LAK on r2SCAN geometries run on amorphous In-Ga-Zn oxide (In:Ga:Zn = 3:2:1), Ga atom (bonded to 5 O; to 6 O without the defect; 3.54 Å from the defect) at interstitial H (charge -1; as H on metal; nearest metals Zn at 1.8 Å, In at 1.8 Å, In at 2.7 Å, Zn at 3.3 Å and Zn at 3.3 Å) (remark: such values missed their lab check; a learned potential made the glass; usually not the lowest form at this charge) finished: nuclear quadrupole coupling constant C_Q of ⁷¹Ga = -24.5 MHz
harmonic transition-state theory on optB88-vdW//rev-vdW-DF2 run on *MoO2I2 → *MoOI2 + *O on CH3*-precovered Mo(321), 7.2 CH3* nm⁻², surface cell area 1.11 nm² (remark: the same calculation in rev-vdW-DF2 missed its lab check on clean surfaces' barriers; the saddle has no imaginary mode on a rigid slab; the layer rearranges into a higher form than its reference, and a lower one may exist; the search may have missed a lower arrangement of the layer; may be too fast, as any rise to the separated fragments isn't counted) finished: log10(sr) at 300 °C, with sr the reactive sticking coefficient without blocking by the layer = 0.0
HISS run on missing O atom with S added, near the boundary of amorphous SiO2 on amorphous InGaZnO4, a-InGaZnO4 side of interface 2, d = 0.7 Å (remark: one site in one model; a lower structure may be missing; not checked against measurements) finished: detachment energy of sulfur as a free atom, with the charge state staying at +2 = 1.91 eV, sulfur binding energy (positive when bound, relative to the free atom) for EF at the top of the valence band of amorphous InGaZnO4 = 1.91 eV, Eb(S) at EF = midgap of a-InGaZnO4 (vs. free S atom, Eb > 0 means bound) = 1.91 eV, binding energy of S relative to a free S atom (positive if bound), Fermi level at the CBM of amorphous InGaZnO4 = 4.05 eV
DFT-r2SCAN run on Ir [Fm-3m], cleavage along the (110) plane, split where the atomic layer spacing is 1.36 Å (remark: r2SCAN probably overstates the clean faces' magnetism) finished: rigid decohesion energy at an opening of 0.15 Å = 0.211 J m⁻², rigid decohesion energy at an opening of 0.3 Å = 0.688 J m⁻², rigid decohesion energy at an opening of 0.45 Å = 1.276 J m⁻², rigid decohesion energy at an opening of 0.52 Å = 1.562 J m⁻², rigid decohesion energy at an opening of 0.6 Å = 1.888 J m⁻², rigid decohesion energy at an opening of 0.8 Å = 2.680 J m⁻²
DD-r2SCAN run on β-Ga2O3 [C2/m], point defect Se(O), O site in a shell of 4 Ga, mean radius 2.01 Å, charge states +5 and +4 with net moments of 1 μB and 0 μB respectively (remark: it has rearranged away from the named sites; one charge is never the lowest (negative U); an unsure charge correction; from an extrapolated curve; such barriers missed their lab check, and real ones can be far lower) finished: classical e⁻ capture barrier (CCD curve crossing, q_initial = +5) = 1.13 eV
PBEsol on r2SCAN geometries run on Sn on Nb's site in amorphous NbN, mean over sites (remark: not checked against measurements; a learned potential made the glass; sites were chosen for an easy hop of the host's atom) finished: barrier to jump into a neighbouring Nb vacancy = 0.72 eV
rev-vdW-DF2 run on 4H-polytype SiC(0001) with every topmost Si atom bearing one OH, ordered monolayer of the silanetriol C11H24O3Si (O-H* + R-Si(OH)3 → O-Si(OH)2R* + H2O, R = undec-10-enyl), 2-molecule cell, 3.49 molecules/nm² (remark: on the hexagonally stacked one of this polytype's two terraces; the silanes aren't cross-linked) finished: number of gauche defects in the tails = 0 per cell, average number of bonds between adsorbate and surface, Nb = 1 per molecule, average Si–O bond length (molecule–surface) = 1.68 angstrom
LAK + defect scattering theory run on Cu3Al [Pmmn], O(i)-V(Cu), V_Cu on Wyckoff 4e, a < b (remark: not checked against measurements) finished: average residual resistivity per at.% over crystal directions, dilute limit = 13.0 μΩ cm per at.%
B3LYP-D4/C-PCM run on the aqueous cleavage of the Si-H bond of Si(OH)3-H by water (helped by H3PO4), 3 further explicit waters, etchant at 1 mol/L, associative path (remark: this method missed its lab check) finished: free energy rise between the two structures that determine the ωB97M-V barrier (25 °C) = 107.9 kJ/mol
LAK on r2SCAN geometries run on a-InGaZnO (In:Ga:Zn = 5:1:6), O atom (bonded to 2 In and 2 Zn; 3.30 Å from the defect) at an O vacancy (charge 0; the missing O was bonded to 2 In and 2 Zn; nearest metals In at 1.6 Å, In at 1.9 Å, Zn at 2.3 Å, Zn at 2.7 Å and Zn at 2.9 Å) (remark: such values missed their lab check; a learned potential made the glass) finished: NQCC C_Q for ¹⁷O = 2.64 MHz
PBE0-D3(BJ)//ωB97X-D3(BJ) run on gas-phase ligand exchange Pt(acac)2 + SiH2I2 → Pt(acac)I + SiH2IOC(CH3)(CHC(CH3)(O)), acac: acetylacetonate (remark: not checked against measurements; a lower saddle may exist) finished: ΔH‡(298 K) relative to separated reactants on the singlet surface = 109.9 kJ/mol
rev-vdW-DF2 run on SnSe2 monolayer supported on a polar α-In2Se3-like In2Te3 monolayer, SnSe2 (2×2) rotated 30° on the four-coordinate face of the polar monolayer (√3×√3), the latter strained to match and polarized toward the interface (remark: not checked against measurements; rough, as the gap is nearly or fully closed; a negative gap means that bands overlap) finished: calculated band gap = -0.09 eV
rev-vdW-DF2//r2SCAN+rVV10 run on bare (0001) surface of α-Al2O3, etch step HBr(g) → Br (on 1 Al) + H (on 1 O), with the surface's O-Al and O-Al formed (HBr splitting its H-Br bond, starting over Al and O), 1.37 nm² surface cell (remark: not checked against measurements) finished: reaction energy ΔEr from the isolated reactants to the product = -1.90 eV, energy change for the same dissociation on going from isolated reactants to the most stable product identified (whose bonding need not match the equation) = -2.06 eV
DFT-HSE06 run on germanium dangling bond back-bonded to three O atoms with an H atom added, near the interface of GeO2 on germanium(001), a-GeO2 side of interface 2, d = 3.6 Å (remark: one site in one model; a nearby site is lower; a lower state of another sort isn't counted; a lower structure may be missing; not checked against measurements) finished: detachment energy of hydrogen as a free atom, with the charge state staying at 0 = 3.55 eV, binding energy relative to an isolated H atom with the Fermi level at Ge midgap (positive = bound) = 3.55 eV
r2SCAN+rVV10 run on amorphous SiO2 with a free OH density of 1.4 nm⁻², etch step (*O)3Si(OH) + H2O(g) → (*O)2Si(OH)2 + *OH (H2O breaking the Si-O back bond, with a neighbouring group of the surface as the proton's relay), reaction site: Si, initial bonds to O: 1.62, 1.63, 1.65 and 1.66 Å, bond broken: 1.63 Å, cell area: 1.45 nm² (remark: one patch of a glass that a learned potential made; one site of one small amorphous model; the surface is metastable, as it has a lower form) finished: slab HOMO energy vs. vacuum before the reaction step = -8.00 eV, vacuum-aligned LUMO level of the starting slab = -2.21 eV
r2SCAN+rVV10 run on isolated W adatom on Ta(110) whose top layer contains Cu at a fraction of 1/4 (remark: not checked against measurements; the added element's arrangement is assumed) finished: ΔE_hop, easy direction = 1.485 eV, energy barrier for the exchange mechanism with a surface atom = 0.412 eV
harmonic transition-state theory on RPBE//rev-vdW-DF2 run on reaction Ru(C6H6)(chd)* + O* → Ru(cyclo[CH2CHCHCHCHCH])(C6H6)* + OH* on Ru(10-15) precovered with 5.9 O per nm², 1.69 nm² cell, chd: 1,3-cyclohexadiene (remark: the layer rearranges into a higher form than its reference, and a lower one may exist; an adsorbate's ring lies on the surface, and has nearly left its metal; the barrier may be far too high, as the path may not begin at the reactant's lowest pose; the search may have missed a lower arrangement of the layer; may be too fast, as any rise to the separated fragments isn't counted) finished: log₁₀(k1/s⁻¹), forward step, per site with θ = 1 for each adsorbed reactant, T = 200 °C = -5.9, log₁₀(k1/s⁻¹), forward step, per site with θ = 1 for each adsorbed reactant, T = 300 °C = -2.5, log₁₀(k1/s⁻¹), forward step, per site with θ = 1 for each adsorbed reactant, T = 400 °C = -0.2
DFT-r2SCAN run on a-InGaZnO (In:Ga:Zn = 1:4:1), O atom (neighbours Ga at 1.86 Å (which has 4 O), Ga at 1.91 Å (5 O), In at 2.17 Å (5 O)), defect-free, melt-quenched sample 3 (remark: not checked against measurements; a learned potential made the glass) finished: initial-state O 1s core-level binding energy shift relative to the O average in the defect-free film = -0.28 eV
DD-PBE0 on HSE06 geometries run on GaP, Cd(Ga)-Cd(Ga), charge -1, spin 1/2, about C2v symmetry, nucleus: P with 2 Ga at 2.30 Å and 2 Cd at 2.52 Å, with the most spin (remark: the isotropic part lacks core polarization) finished: isotropic ³¹P hyperfine coupling constant = 52.7 MHz, anisotropic part of the ³¹P hyperfine tensor, (A∥ − a_iso)/2 = 108 MHz
B3LYP-D4/C-PCM with no outer waters run on aqueous [Mn(C6H6O7)(H2O)3] complex, octahedral, sextet, ligand bound by 1 alcohol OH and 2 carboxyl O, protonated at carboxyl O and coordinated alcohol O; ligand, in any protonation state: citrate finished: shortest Mn–ligand bond distance among the carboxyl O donors = 2.099 angstrom, maximum Mn–O(carboxyl) bond distance = 2.175 angstrom, length of the Mn–OH bond to the ligand's alcohol group = 2.287 angstrom, shortest Mn–O(aqua) bond length = 2.207 angstrom, maximum Mn–O(water) bond length = 2.220 angstrom
harmonic transition-state theory on RPBE//rev-vdW-DF2 run on elementary step Zn(Me-amd)(C2H5)* → Zn(C2H5)* + Me-amd* on the Co(0001) surface, Me-amd: N,N'-dimethylacetamidinate (remark: no saddle, as the path falls straight to the products; a reactant or product has no intact minimum) finished: log10 of the reverse rate constant in s⁻¹ at 300 °C, per site at unit coverages = 1.0
HSE06 ΔSCF run on SiO2 with an underlying Si3N4 layer, N atom (bonded to 1 H at 1.01 Å and 2 Si at 1.71 to 1.75 Å; 5.1 Å from the defect's centre; 2.9 Å into the amorphous Si3N4 from the other interface) at an N vacancy (charge 0; spin moment 1 μB; 5.8 Å into the amorphous Si3N4 from the interface) in a stack (remark: atoms' shifts narrowly missed their lab check; one small model of the interface; the mean of any spin-split line; atoms move off their sites; a lower structure may be missing) finished: core-level shift (CLS) of N 1s from its mean binding energy inside the pristine (defect-free) amorphous Si3N4 = 0.51 eV
DFT-r2SCAN run on Ta2N [P-31m], diffusion of interstitial Zn (remark: not checked against measurements) finished: migration barrier within the (001) plane = 1.50 eV, 3D migration barrier = 2.94 eV, formation energy of the highest transition state for Zn migration, referenced to bulk Zn = 7.02 eV, energy of the true interstitial relative to the lowest-energy configuration, in which it occupies a host site = 0.03 eV, activation energy for migration as a true interstitial, with no stop on a host atom's site = 1.47 eV
HSE06 on r2SCAN geometries run on BP [F-43m], gallium on the phosphorus sublattice at the P-core 30° Shockley partial dislocation, Burgers vector 1/6⟨112⟩, line along ⟨110⟩, glide plane (111), core structure: glide set, with its core atoms paired along the line, one defect per 12.8 Å of line (remark: not checked against measurements) finished: equilibrium charge state q at the dislocation core for EF = E_VBM + Eg/2 = -2 e, lowest-formation-energy charge state in the bulk crystal, EF at midgap = -1 e, charge transition level ε(+1/0) in the bulk, relative to the VBM = 0.13 eV, charge transition level ε(0/-1) in the bulk, relative to the VBM = 0.63 eV, charge transition level ε(-1/-2) in the bulk, relative to the VBM = 1.30 eV
r2SCAN with HSE06 band edges run on InAl3P4 [P-43m], vanadium (V, which isn't a vacancy) on Al's site, an ordered alloy (remark: this method missed its lab check on levels) finished: zero-phonon energy for electron capture at a centre of charge +1 = 1.91 eV, lattice relaxation energy for electron capture by the +1 charge state = 0.18 eV, mean phonon energy of the q → q − 1 electron-capture transition with q = +1 = 40 meV, lower-bound estimate of the Huang–Rhys parameter S for electron trapping in charge state +1 = 4.4, classical activation energy for non-radiative electron capture by a centre of charge +1 = 4.28 eV, emission FWHM at 300 K for electron capture in charge state +1 = 0.25 eV
rev-vdW-DF2 run on MoSi2(112) surface reaction SiH3Cl* → SiH3* + Cl* (tetragonal structure, Si-terminated slab, 8.1 at./nm² of preadsorbed Cl), surface cell area 1.24 nm² (remark: this method missed its lab check on clean surfaces' barriers; the layer has a lower arrangement that the search missed; the surface itself rearranges; may include a further rebuilding of the surface) finished: transition-state energy relative to the gas-phase reactant = 2.07 eV, ETS(covered) − ETS(clean), both relative to the gas phase = 2.07 eV
DFT-HSE06 run on h-BN [P63/mmc], Al(B)-V(N), at the measured lattice, charge 0, spin 1/2, about C2 symmetry, nucleus: Al with 2 N at 1.79 Å, part of the defect, 2.19 Å from the atom with the most spin (remark: the isotropic part lacks core polarization) finished: ²⁷Al Fermi contact coupling A_iso = -107 MHz, axial part b of the aluminum-27 hyperfine interaction (A∥ = A_iso + 2b) = 18.5 MHz
RPBE-D3(0) on r2SCAN+rVV10 geometries run on one Ar atom on free-standing graphene with a four-atom hole (one C and its three neighbours) (remark: r2SCAN+rVV10 missed its lab check on the few such cases measured) finished: E(physisorbed system) − E(clean surface) − E(free adsorbate) = -0.072 eV
TASK run on N on O's site near the interface of amorphous HfO2 on amorphous InGa3Zn2O8, 5.5 Å into the amorphous HfO2 from interface 1, at a site bonded to 4 Hf (remark: one site in one model; includes a wider rearrangement of the stack; not converged with the cell's size; the same calculation in HSE06 missed its lab check) finished: (+5/+4) charge transition level above the VBM of amorphous InGa3Zn2O8 = 1.39 eV, (+4/+2) charge transition level above the VBM of amorphous InGa3Zn2O8 = 1.44 eV
rev-vdW-DF2 run on reaction H2* + Cl* → HCl* + H* on Al-terminated Al3Ta(110) precovered with 8.6 Cl per nm², surface cell area 1.4 nm² (remark: this method missed its lab check on clean surfaces' barriers; the surface itself rearranges; an adsorbed state may be short-lived; the layer has a lower arrangement that the search missed; may include a further rebuilding of the surface) finished: reaction barrier referenced to the separately adsorbed reactants = 1.76 eV
r2SCAN+rVV10 run on bare GaN(10-10) surface, C atom (bonded to 2 O, and to N of the surface) of intact adsorbed CO2, θ = 1.01 nm⁻² finished: shortest C–O bond length = 1.27 angstrom, C-O bond length (max) = 1.29 angstrom, C–N(surf) bond length = 1.39 angstrom, vertical position with respect to the top non-H surface atom prior to adsorption = 1.1 angstrom
HSE06 on r2SCAN geometries run on amorphous indium-zinc oxide (1:3 In:Zn), metal with a share of the trapped electrons at an O vacancy holding one H (charge -1; with two electrons trapped on metals) (remark: such values missed their lab check, which had only other elements; a learned potential made the glass; most sites may ionize in a larger cell; some sites aren't minima in HSE06; some sites include a lasting rearrangement of the glass; most sites are probably less stable than at charge +1) finished: mean abs(C_Q) of ¹¹⁵In bonded to 5 O (3 sites) = 246 MHz